monoclinic ordered Ge$_{0.5}$Si$_{0.5}$O$_{2}$ (C2) | HSE | theoretical energy gap 6.04 eV
rhombohedral MgScGaO$_{4}$ (R3m) | GGA-PBE | mean atomic volume 11.6 Å³/atom
orthorhombic NiGe (Pnma), (110) surface, t$_{film}$ = 8.7 Å | DFT-LDA (remark: doubtful: it includes the strain energy of another functional's geometry) | γ$_{surf}$ 2.03 J m-2
C3Si (R3m), (11-20) surface, 8.5 Å film | GGA-PBE | theoretical energy gap 0.00 eV
orthorhombic ordered Mg$_{0.8}$Zn$_{0.2}$O (Immm) | GGA-PBEsol | a-axis lattice constant 2.990 Å | unit-cell edge length b 4.223 Å | c lattice constant 14.93 Å | ρ 4.274 g/cm^3 | mean nearest-neighbour (NN) spacing 2.104 Å | shortest interatomic distance 2.096 Å
orthorhombic ordered WS$_{1.5}$Te$_{0.5}$ (Pmc2$_{1}$), 2D sheet, 1-layer | PBE+D3(BJ) | cleaving energy 0.58 J m-2
tetragonal PtBi$_{2}$ (I4/mmm), (100) surface, t$_{film}$ = 10.2 Å | GGA-PBE | γ$_{surf}$ 0.45 J m-2
trigonal Si$_{5}$C$_{3}$Ge$_{2}$ (P3m1), neutral Si$_\text{C}$ (site 1 of 3), supercell size: 30 atoms | AM05 | average DOS within approximately ±0.4 eV of the Fermi level 0.222 states/eV per atom
cubic LuAuSn (F-43m), (110) surface, t$_{film}$ = 11.8 Å | vdW-DF-C09 (remark: doubtful: it includes the strain energy of another functional's geometry) | γ$_{surf}$ 1.65 J m-2
triclinic YInZn$_{2}$Si$_{2}$N$_{6}$ (P1) | GGA-PBEsol | ΔH$_{f}$ -0.87 eV/atom
black As | PBE+D3(BJ) | average DOS within approximately ±0.2 eV of the Fermi level 0.083 states/eV per atom
HfZr2In3C6 (Pm) | PET-OMAD-S (machine-learned potential) | mean atomic volume 13.1 Å³/atom